Computed values

compound, space group, theory, isochoric molar heat capacity at 50 K [J/(mol K)], isochoric molar heat capacity at 100 K [J/(mol K)], isochoric molar heat capacity at 200 K [J/(mol K)], isochoric molar heat capacity at 298 K [J/(mol K)], isochoric molar heat capacity at 600 K [J/(mol K)], isochoric molar heat capacity at 1000 K [J/(mol K)]
HgAsP, C2, r2SCAN+rVV10, 33.6, 50.7, 65.1, 69.9, 73.5, 74.4